{"compound": "AlAs₅BGa₃", "space_group": "Cm", "method": "MACE-MPA-0 (machine-learned potential)", "G_VRH [GPa]": 35.00, "Young's modulus (Voigt–Reuss–Hill average) [GPa]": 90.45, "Poisson's ratio (Hill)": 0.292, "empirical-model Hv [GPa]": 5.284, "speed of sound (longitudinal, polycrystalline) [km/s]": 4.994, "transverse sound velocity v_t of the polycrystalline aggregate [km/s]": 2.705}
{"compound": "FeHf₂Mn₃", "space_group": "P6₃/mmc", "method": "PET-OMat-S (machine-learned potential)", "G_VRH [GPa]": 54.26, "Young's modulus (Voigt–Reuss–Hill average) [GPa]": 146.3, "elastic stiffness coefficient c11 [GPa]": 217.0, "elastic stiffness coefficient c12 [GPa]": 127.8, "elastic stiffness coefficient c13 [GPa]": 123.9, "elastic stiffness coefficient c33 [GPa]": 260.5}
{"compound": "AlGaGe₂Se₂", "space_group": "P2/m", "method": "rVV10", "G_VRH [GPa]": 20.24, "Young's modulus (Voigt–Reuss–Hill average) [GPa]": 51.12, "ω_max(Γ) of the simulation cell [cm^-1]": 363.9, "ΔH_mix relative to GaGeSe (R3̄m) and AlGeSe (R3̄m) [meV per atom]": -3.727, "Poisson's ratio (Hill)": 0.263}
{"compound": "Co₅Cu", "space_group": "P6̄m2", "method": "MACE-MPA-0 (machine-learned potential)", "G_VRH [GPa]": 80.18, "Young's modulus (Voigt–Reuss–Hill average) [GPa]": 209.9, "elastic stiffness coefficient c11 [GPa]": 305.6, "elastic stiffness coefficient c12 [GPa]": 150.2, "elastic stiffness coefficient c13 [GPa]": 96.26, "elastic stiffness coefficient c33 [GPa]": 349.6}
{"compound": "Ag₃NaO₁₄Te₄", "space_group": "C2/m", "method": "SevenNet-0 (machine-learned potential)", "G_VRH [GPa]": 48.74, "Young's modulus (Voigt–Reuss–Hill average) [GPa]": 125.9, "ω_max(Γ) of the simulation cell [cm^-1]": 684.0, "ΔH_mix relative to Ag₂Te₂O₇ (Imma) and Na₂Te₂O₇ (Imma) [meV per atom]": -4.237, "Poisson's ratio (Hill)": 0.292, "speed of sound (longitudinal, polycrystalline) [km/s]": 5.203}
{"compound": "Cd₃PbS₂Se₂", "space_group": "Cm", "method": "GGA-PBEsol", "G_VRH [GPa]": 12.10, "Young's modulus (Voigt–Reuss–Hill average) [GPa]": 32.85, "ω_max(Γ) of the simulation cell [cm^-1]": 299.5, "ΔH_mix relative to PbCd₃S₄ (Cm) and PbCd₃Se₄ (Cm) [meV per atom]": -10.07, "Poisson's ratio (Hill)": 0.357, "speed of sound (longitudinal, polycrystalline) [km/s]": 3.043}
{"compound": "Bi₂La₅Te₄Y", "space_group": "C2", "method": "PET-OMAD-S (machine-learned potential)", "G_VRH [GPa]": 13.95, "Young's modulus (Voigt–Reuss–Hill average) [GPa]": 38.85, "ω_max(Γ) of the simulation cell [cm^-1]": 145.3, "ΔH_mix relative to Y₃BiTe₂ (Immm) and La₃BiTe₂ (Immm) [meV per atom]": 2.561, "Poisson's ratio (Hill)": 0.393, "speed of sound (longitudinal, polycrystalline) [km/s]": 3.299}
{"compound": "AuCu₂Hf₃Zn₃", "space_group": "P6̄2m", "method": "MACE-MPA-0 (machine-learned potential)", "remark": "doubtful: it relaxed to a cell whose proportions differ from the given one's by over 8%", "G_VRH [GPa]": 39.38, "Young's modulus (Voigt–Reuss–Hill average) [GPa]": 106.8, "elastic stiffness coefficient c11 [GPa]": 184.9, "elastic stiffness coefficient c12 [GPa]": 78.13, "elastic stiffness coefficient c13 [GPa]": 114.5, "elastic stiffness coefficient c33 [GPa]": 130.9}
{"compound": "PdSnY", "space_group": "P6̄2m", "method": "PET-OMAD-S (machine-learned potential)", "G_VRH [GPa]": 39.46, "Young's modulus (Voigt–Reuss–Hill average) [GPa]": 104.5, "elastic stiffness coefficient c11 [GPa]": 154.1, "elastic stiffness coefficient c12 [GPa]": 64.57, "elastic stiffness coefficient c13 [GPa]": 86.58, "elastic stiffness coefficient c33 [GPa]": 113.7}
{"compound": "BaBiLi₄Sb", "space_group": "P2/m", "method": "PET-OMAD-S+D3(BJ) (machine-learned potential)", "G_VRH [GPa]": 23.50, "Young's modulus (Voigt–Reuss–Hill average) [GPa]": 56.00, "ω_max(Γ) of the simulation cell [cm^-1]": 404.6, "ΔH_mix relative to Li₄BaBi₂ (R3̄m) and Li₄BaSb₂ (R3̄m) [meV per atom]": 0.600, "Poisson's ratio (Hill)": 0.192, "speed of sound (longitudinal, polycrystalline) [km/s]": 3.464}
{"compound": "Hf5ZrCo4", "space_group": "P4/mmm", "method": "PET-OMat-S (machine-learned potential)", "G_VRH [GPa]": 52.70, "Young's modulus (Voigt–Reuss–Hill average) [GPa]": 139.9, "elastic stiffness coefficient c11 [GPa]": 217.5, "elastic stiffness coefficient c12 [GPa]": 101.1, "elastic stiffness coefficient c13 [GPa]": 99.13, "elastic stiffness coefficient c33 [GPa]": 187.4}
{"compound": "wolframite-type MgMoO₄", "space_group": "P2/c", "method": "GGA-PBEsol", "G_VRH [GPa]": 42.79, "Young's modulus (Voigt–Reuss–Hill average) [GPa]": 116.5, "Poisson's ratio (Hill)": 0.361}
{"compound": "AgO₆Pd₂Pt", "space_group": "Cmmm", "method": "MACE-MPA-0 (machine-learned potential)", "G_VRH [GPa]": 51.09, "Young's modulus (Voigt–Reuss–Hill average) [GPa]": 138.0, "ω_max(Γ) of the simulation cell [cm^-1]": 574.6, "ΔH_mix relative to Pt₃AgO₆ (Cmmm) and Pd₃AgO₆ (Cmmm) [meV per atom]": 0.151, "Poisson's ratio (Hill)": 0.350, "speed of sound (longitudinal, polycrystalline) [km/s]": 5.123}
{"compound": "Al₄As₈GaIn₃", "space_group": "Pm", "method": "MACE-MPA-0 (machine-learned potential)", "G_VRH [GPa]": 26.26, "Young's modulus (Voigt–Reuss–Hill average) [GPa]": 69.26, "ω_max(Γ) of the simulation cell [cm^-1]": 343.2, "Poisson's ratio (Hill)": 0.319, "empirical-model Hv [GPa]": 3.965, "speed of sound (longitudinal, polycrystalline) [km/s]": 4.659}
{"compound": "Co3PtNi3", "space_group": "P63/m", "method": "MACE-MPA-0 (machine-learned potential)", "G_VRH [GPa]": 92.46, "Young's modulus (Voigt–Reuss–Hill average) [GPa]": 243.0, "elastic stiffness coefficient c11 [GPa]": 361.3, "elastic stiffness coefficient c12 [GPa]": 164.1, "elastic stiffness coefficient c13 [GPa]": 133.7, "elastic stiffness coefficient c33 [GPa]": 376.3}
{"compound": "AsIn₇N₃P₃", "space_group": "Cm", "method": "PET-MAD-S 1.6 (machine-learned potential)", "G_VRH [GPa]": 37.93, "Young's modulus (Voigt–Reuss–Hill average) [GPa]": 99.15, "Poisson's ratio (Hill)": 0.307, "empirical-model Hv [GPa]": 5.728}